First-principles data

- Ni₂Pd₄AgAu₃ (001) (space group C2/m): PET-MAD non-dissociative H₂O adsorption energy for structures optimised and evaluated with a machine-learning interatomic potential -0.43 eV
- Pd5HgP (space group P4/mmm), (001) surface: PET-MAD non-dissociative H₂O adsorption energy for structures optimised and evaluated with a machine-learning interatomic potential -0.46 eV
- PtTi₅O₁₂ (110) (space group P2/c): PET-MAD non-dissociative H₂O adsorption energy for structures optimised and evaluated with a machine-learning interatomic potential -1.92 eV
- Co₂SiP (210) (space group P2₁/c): PET-MAD non-dissociative H₂O adsorption energy for structures optimised and evaluated with a machine-learning interatomic potential -0.87 eV
- InVO₂ (001) (space group C2/m): PET-MAD non-dissociative H₂O adsorption energy for structures optimised and evaluated with a machine-learning interatomic potential -0.28 eV
- MnFe₆Co₄Al (001) (space group Pmm2): PET-MAD non-dissociative H₂O adsorption energy for structures optimised and evaluated with a machine-learning interatomic potential -0.87 eV
- CoTeSe (010) (space group Pca2₁): PET-MAD non-dissociative H₂O adsorption energy for structures optimised and evaluated with a machine-learning interatomic potential -0.22 eV
- pentavanadium octasulfide (V₅S₈) (space group C2/m), (100) slab: PET-MAD non-dissociative H₂O adsorption energy for structures optimised and evaluated with a machine-learning interatomic potential -0.53 eV
- Sc2Ta3Hg2C4 (space group P-3m1), (0001) surface: PET-MAD non-dissociative H₂O adsorption energy for structures optimised and evaluated with a machine-learning interatomic potential -0.24 eV
- Mg₁₂Zn₇Al₂ (0001) (space group P3̄): PET-MAD non-dissociative H₂O adsorption energy for structures optimised and evaluated with a machine-learning interatomic potential -0.44 eV
- Ni₈Pt₈B (111) (space group I4/mmm): PET-MAD non-dissociative H₂O adsorption energy for structures optimised and evaluated with a machine-learning interatomic potential -0.68 eV
- Y2Ge5 (space group Pmmn), (112) surface: PET-MAD non-dissociative H₂O adsorption energy for structures optimised and evaluated with a machine-learning interatomic potential -1.07 eV
- Ni₁₂Ge₄BTe₇ (0001) (space group R3m): PET-MAD non-dissociative H₂O adsorption energy for structures optimised and evaluated with a machine-learning interatomic potential -0.62 eV
- anatase-type zirconium(IV) oxide (101): PET-MAD non-dissociative H₂O adsorption energy for structures optimised and evaluated with a machine-learning interatomic potential -0.85 eV
- Pd₁₃Tl₂ (001) (space group Fmmm): PET-MAD non-dissociative H₂O adsorption energy for structures optimised and evaluated with a machine-learning interatomic potential -0.47 eV
- PtSi2 (space group Fm-3m), (111) surface: PET-MAD non-dissociative H₂O adsorption energy for structures optimised and evaluated with a machine-learning interatomic potential -0.10 eV